NaAsSeS (space group #9) by r2SCAN+rVV10 => formation energy -0.69 eV/atom
Sc2Ir2GeSi (space group Pmc21) by DFT-r2SCAN => shear modulus 87 GPa, Young's modulus 224 GPa